DFT results

| formula | case | functional | remark | log10 of the rate constant of the forward reaction in s⁻¹ at 200 °C | log10 of the rate constant of the forward reaction in s⁻¹ at 300 °C | log10 of the rate constant of the forward reaction in s⁻¹ at 400 °C | log10 k$_b$ (s⁻¹ per site, unit coverages) at 300 °C |
|---|---|---|---|---|---|---|---|
| reaction Ni(CH3C(O)CHC(CH2)O)(acac)* → Ni(acac)* + CH3C(O)CHC(CH2)O* on Si-terminated NiSi2(111) | acac: acetylacetonate | harmonic transition-state theory on optB88-vdW//rev-vdW-DF2 | the same calculation in rev-vdW-DF2 missed its lab check on barriers; the barrier may be far too high, as the path may not begin at the reactant's lowest pose | 8.6 | 9.5 | 10.2 | 3.9 |